DFT results

We ran r²SCAN on the (1 0 0) surface of PdCo6 [No. 139] (3.8 Å thick film) and found that its net magnetic moment is 1.8 μB per atom.